We ran r2SCAN on r2SCAN+rVV10 geometries on the adsorbed product of the step O-H* + SiMe3(NEt2) → O-SiMe2(NEt2)* + CH4 on α-cristobalite SiO2(101) with 4.9 single silanols per nm² (coverage 0.61 per nm²) (remark: the product may have lower forms) and found that its change in vacuum level on adsorption (after minus before) is -0.65 eV.